{"compound": "gas-phase dissociative ionization e⁻ + BH2(SiMe3) → BH2 + SiMe3⁺ + 2 e⁻", "method": "PBE0-D3(BJ)//ωB97X-D3(BJ)", "remark": "not checked against measurements", "minimum energy thermochemically required for the reaction at 0 K [eV]": 9.82}
{"compound": "atomic H on H-precovered Mo(110) (4.6 H/nm²)", "system": "1.75 nm² of surface per periodic cell", "method": "r2SCAN+rVV10//rev-vdW-DF2", "remark": "the same calculation in rev-vdW-DF2 missed its lab check on clean surfaces; the clean surface's cell may differ in width", "change in adsorption energy relative to the clean surface (positive = weaker binding) [eV]": -0.04}
{"compound": "gas-phase dissociative ionization e⁻ + Hf(NMe2)2(NEtMe) → Hf(NMe2)(NEtMe)⁺ (rearranged) + NMe2 + 2 e⁻", "method": "r2SCAN-D4//ωB97X-D3(BJ)", "remark": "not checked against measurements", "minimum energy thermochemically required for the reaction at 0 K [eV]": 9.12}
{"compound": "gas-phase reaction Ti(vinyl)(OMe)3 → Ti(OMe)3 + vinyl", "method": "r2SCAN-D4//PBE0-D3(BJ)", "remark": "not checked against measurements", "BDE at 298 K [kJ mol⁻¹]": 272.0}
{"compound": "elementary step *HfNBr₂ → *HfBr₂ + *N on the Hf/N-terminated (100) facet of HfN", "method": "r2SCAN+rVV10//rev-vdW-DF2", "remark": "the same calculation in rev-vdW-DF2 missed its lab check; the program warned about an electronic state", "activation energy (Ea) relative to the adsorbed reactant state [eV]": 3.10}
{"compound": "V_O in a-In-Ga-Zn-O (In:Ga:Zn = 2:1:3)", "system": "162-atom supercell, sample 6, EF at the CBM, referenced to ½O₂", "method": "HSE06 (relaxed in HSE06)", "remark": "a learned potential made the glass; not checked against measurements", "formation energy of the energetically most favourable site, charge +2 [eV]": 1.70, "formation energy of the energetically most favourable site, charge 0 [eV]": 2.53}
{"compound": "amorphous HfO₂ film surface with an areal OH density of 6.7/nm²", "system": "reaction O-H* + HfCp2Cl2 → O-Hf(C5H5)2Cl* + HCl (HfCp2Cl2 = dichlorobis(cyclopentadienyl)hafnium) at a full inhibitor layer of (dimethylamino)trimethylsilane (bound by SiMe3(NMe2) + H* → SiC3H9* + C2H7N; 2.5 per nm²), 1.19 nm² surface unit cell, gas-phase pressure of 10 Pa", "method": "transition-state theory on optB88-vdW//r2SCAN+rVV10", "remark": "not checked against measurements; one patch of a glass that a learned potential made; with estimated vibrations", "log10 of the site-normalized net reaction rate in s⁻¹ at 150 °C, with competing channels neglected": -14.4, "log10 of the site-normalized net reaction rate in s⁻¹ at 250 °C, with competing channels neglected": -11.4, "log10 of the site-normalized net reaction rate in s⁻¹ at 350 °C, with competing channels neglected": -9.4}
{"compound": "germanium", "method": "HSE06", "direction-independent on-site spring constant k of germanium [eV/Å²]": 12.1}
{"compound": "the gas-phase dissociation NbMe3⁻ → NbMe2 + CH3⁻", "method": "ωB97M-V//ωB97X-D3(BJ)", "remark": "not checked against measurements", "dissociation energy at 0 K [eV]": 3.45}
{"compound": "a-Ga-Zn-O (cation ratio Ga:Zn = 1:1)", "system": "Ga atom (neighbours O at 1.86, 1.88, 2.01 and 2.14 Å; H at 1.59 Å; nearest metal Ga at 2.86 Å; 1.59 Å from the defect) at an O vacancy holding one H (charge 0; as H on metal; the missing O was bonded to 2 Ga and 1 Zn; nearest metals Ga at 1.9 Å, Ga at 1.9 Å, Zn at 2.0 Å, Ga at 3.6 Å and Ga at 3.6 Å)", "method": "HSE06 on r2SCAN geometries", "remark": "a learned potential made the glass; it may ionize in a larger cell; this form is never the stable one in HSE06", "integrated s spin density within the atom's PAW sphere [electrons]": 0.028, "p spin population ρp inside the atom's PAW sphere [electrons]": 0.024, "on-site d spin population (PAW sphere) [electrons]": 0.003}
{"compound": "fully strained (unrelaxed in-plane) epitaxial Cu layer on Os(0001)", "method": "RPBE", "remark": "the same calculation in r2SCAN+rVV10 missed its lab check on wetting", "layer 1 addition energy per atom, relative to the equilibrium bulk metal (negative: wets) [eV]": -0.27, "layer 2 addition energy per atom, relative to the equilibrium bulk metal [eV]": 0.01, "layer 3 addition energy per atom, relative to the equilibrium bulk metal [eV]": 0.04, "excess surface energy of the monolayer-covered substrate over the bare substrate, bulk-metal reference [J/m2]": -0.67, "monolayer binding energy per adatom, relative to atoms in vacuum, for the first ML (> 0 if bound) [eV]": 3.31, "subsurface burial energy of the first monolayer, per atom (negative if burial is favored) [eV]": 1.08}
{"compound": "the gas-phase ion-pair formation e⁻ + InH3(SMe2) → InH2(SMe2)⁺ + H⁻ + e⁻", "method": "ωB97M-V//ωB97X-D3(BJ)", "remark": "not checked against measurements", "minimum energy thermochemically required for the reaction at 0 K [eV]": 7.94}
{"compound": "amorphous 1:1:4 indium-gallium-zinc oxide", "system": "O atom (neighbours Ga at 1.87 Å (which has 3 O), Zn at 2.02 Å (4 O), Zn at 2.03 Å (4 O), In at 2.16 Å (5 O); 2.84 Å from the defect) at an O vacancy holding one H (charge 0; as H on metal; the missing O was bonded to 1 Ga and 2 Zn; nearest metals Ga at 1.8 Å, Zn at 1.9 Å, Zn at 2.1 Å, Zn at 3.2 Å and Zn at 3.2 Å)", "method": "r2SCAN", "remark": "not checked against measurements; a learned potential made the glass; this form is never the stable one in HSE06", "¹⁷O Fermi contact term [MHz]": -40.3, "¹⁷O hyperfine principal value (smallest in magnitude) [MHz]": -32.1, "intermediate-magnitude ¹⁷O A-tensor principal component [MHz]": -32.3, "principal ¹⁷O hyperfine coupling constant of largest magnitude [MHz]": -56.6}
{"compound": "gas-phase reaction HI → H + I", "method": "ωB97M(2)//PBE0-D3(BJ)", "remark": "not checked against measurements", "ΔrH(298 K) [kJ mol⁻¹]": 292.1}
{"compound": "Cl abstraction from SiClN(C(CH₃)(NCH₃))(CH₃)* by the Si-terminated IrSi(011) surface (lattice constants b < a < c) to give SiN(C(CH₃)(NCH₃))(CH₃)* and Cl*", "method": "optB88-vdW//rev-vdW-DF2", "remark": "not checked against measurements", "ΔE_rxn (species adsorbed separately) [eV]": 0.01}
{"compound": "gas-phase reaction Ge(allyl)Me3 → GeMe3 + allyl", "method": "a collision-limit estimate on ωB97M-V//PBE0-D3(BJ)", "remark": "not checked against measurements", "upper bound on log10(k∞/s⁻¹) at 200 °C": -11.2, "upper bound on log10(k∞/s⁻¹) at 300 °C": -6.0, "upper bound on log10(k∞/s⁻¹) at 400 °C": -2.3}
{"compound": "NbAl3", "space_group": "I4/mmm", "system": "O migration by the interstitial mechanism, in the fastest direction, within the (001) plane, under 1 bar each of H2O and H2, as if the solution stayed dilute and no compound formed", "method": "r2SCAN + harmonic transition-state theory", "remark": "not checked against measurements", "log10 P (permeability in atoms/m/s, T = 100 °C)": 2.9, "log10 P (permeability in atoms/m/s, T = 400 °C)": 10.6, "log10 P (permeability in atoms/m/s, T = 800 °C)": 14.3}
{"compound": "interstitial O at the asymmetric 22° grain boundary (10 -9 -1 7)/(5 -11 6 7) in hcp Ru", "system": "site ranked 114 of 136 from the most stable by a learned potential, 0.84 solute atoms per nm²", "method": "r2SCAN", "shortest O-Ru contact [angstrom]": 1.97, "net atomic charge of the O solute from Bader analysis [e]": -1.00, "Voronoi volume of the O solute [Å³]": 10.0}
{"compound": "gas-phase dissociative electron attachment e⁻ + Mo(tBu)F5 → MoF5 + tBu⁻", "method": "r2SCAN-D4//ωB97X-D3(BJ)", "remark": "not checked against measurements", "minimum energy thermochemically required for the reaction at 0 K [eV]": 1.33}
{"compound": "clean (2×4)-reconstructed (001) surface of InP with mixed dimers", "system": "neutral Si atom on P's site, cell cross-section 2.77 nm² parallel to the surface", "method": "RPBE//r2SCAN+rVV10", "remark": "r2SCAN+rVV10 missed its lab check; a carrier lies partly on the slab's underside", "segregation energy from the seventh atomic layer to the top atomic layer (negative if favourable) [eV]": -0.27, "segregation energy from the seventh atomic layer to the third atomic layer (negative if favourable) [eV]": -0.28, "segregation energy from the seventh atomic layer to the fifth atomic layer (negative if favourable) [eV]": -0.10}
{"compound": "amorphous InGaZnO4 of low density (5.53 g/cm³)", "system": "Zn atom (bonded to 4 O; 3.38 Å from the defect) at an O vacancy holding one H (charge +1; as H on metal; the missing O was bonded to 2 In and 1 Zn; nearest metals In at 2.1 Å, In at 2.1 Å, Zn at 2.7 Å, Zn at 3.6 Å and Zn at 3.6 Å)", "method": "HSE06 on r2SCAN geometries", "remark": "such values missed their lab check; a learned potential made the glass", "⁶⁷Zn C_Q [MHz]": -21.0}
{"compound": "loss of one F atom from adsorbed SiCl₂F to the Co/Si-terminated CoSi(100) surface, leaving SiCl₂* and F*", "method": "RPBE//rev-vdW-DF2", "remark": "not checked against measurements", "ΔE_rxn (species adsorbed separately) [eV]": 0.54}
{"compound": "cubic ceria", "system": "titanium interstitial defect, chemical potentials referenced to the elemental phases", "method": "r2SCAN with HSE06 band edges", "remark": "a lower state may be missing; not checked against measurements", "midgap formation energy [eV]": -3.48, "stable charge state q at midgap EF [e]": 4}
{"compound": "Ga at the Σ5 (310)[001] symmetric tilt grain boundary in fcc Ag", "system": "substituting for Ag 2.4 Å from the boundary plane, one solute atom per 1.07 nm²", "method": "r2SCAN", "remark": "this method missed its lab check", "E_seg relative to a substitutional site in bulk Ag (negative if bound) [eV]": -0.07}
{"compound": "amorphous-phase ZrF₄", "system": "reaction ZrCl2* + F* + SiCl4(g) → ZrCl3* + SiFCl3(g) at a top Zr atom (originally bonded to 6 F), simulation cell with a 1.39 nm² cross-section parallel to the surface", "method": "HSE06-D3(BJ)//r2SCAN+rVV10", "remark": "not checked against measurements; a state may be metastable; one site of one small amorphous model", "reaction energy of the ligand's uptake [eV]": 0.23}
{"compound": "gas-phase reaction TaBr⁻ → Ta⁻ + Br", "method": "ωB97M-V//ωB97X-D3(BJ)", "remark": "not checked against measurements; includes a large, rough spin-orbit shift; an atom's spin-orbit lowering may be too small", "dissociation energy at 0 K [eV]": 4.99}
{"compound": "rhodium", "space_group": "Fm3̄m, no. 225", "system": "lanthanum diffusion by exchange with a vacancy, substitutional on the Rh site, paired with V_Rh", "method": "PBEsol on r2SCAN geometries", "remark": "not checked against measurements", "migration barrier in all three dimensions [eV]": 2.21, "highest transition-state energy among the impurity hops, referenced to the ground-state impurity–vacancy complex [eV]": 2.21, "vacancy–solute binding energy, positive for attraction [eV]": 1.25}
{"compound": "Fe(CO)₃(OH₂) → Fe(CO)₃ + H₂O (gas phase)", "method": "ωB97M-V//ωB97X-D3(BJ)", "remark": "not checked against measurements", "bond dissociation energy (BDE) at 0 K [eV]": 0.75}
{"compound": "gas-phase dissociative electron attachment e⁻ + GaH3(SMe2) → GaH2(SMe2)⁻ (as loosely held pieces) + H", "method": "ωB97M-V//ωB97X-D3(BJ)", "remark": "not checked against measurements", "minimum energy thermochemically required for the reaction at 0 K [eV]": 2.62}
{"compound": "cubic indium oxide", "system": "indium-site aluminum neighboring a hydrogen interstitial defect, charge +1, C1 symmetry, local vibrational mode: the highest of 4, mainly a stretch of O-H", "method": "r2SCAN", "remark": "rough, as the stretch pulls hard on its neighbours", "Δω_harm (H→D at the defect) [cm-1]": -932.1, "harmonic H/D frequency ratio with the defect's H replaced by D": 1.374, "harmonic isotopic shift on replacing ¹⁶O with ¹⁸O at a site 0.98 Å from the defect's H [cm-1]": -11.0}
{"compound": "the reaction Pt(CH2)* → Pt* + CH2* on Si-terminated PtSi(011) (axes b < a < c)", "method": "r2SCAN+rVV10//rev-vdW-DF2", "remark": "this method puts whole depositions too far uphill", "ΔE_rxn (species adsorbed separately) [eV]": 0.27}
{"compound": "Mo(110)/m-HfO₂(010)/Mo(110) stack with 5.6 extra O atoms per nm²", "system": "O atom (bonded to 1 Hf at 2.08 Å and 3 Mo at 2.11 to 2.34 Å; 1.4 Å outside the electrode's outer plane) in a stack", "method": "r2SCAN ΔSCF", "remark": "atoms' shifts narrowly missed their lab check; one small model of the interface; the oxide's binding energies are probably too high", "O 1s core-electron binding energy (CEBE) from the Fermi level, with one-line calibration to experiment [eV]": 530.86}